According to DFT (PBE), Nb2AsP (Pc) has an average volume per atom of 16.8 Å^3/atom. At the DFT (PBE) level, Cd1 Pb1 S2 (P4/mmm, no. 123) shows an average volume per atom of 24.1 Å^3/atom.